Simulation summary

[MACE-MPA-0 (machine-learned potential)] Li2In2SiGe3O12 (space group P1) (remark: without LO-TO splitting): highest phonon wavenumber at q = 0 (without LO–TO splitting) = 928 cm⁻¹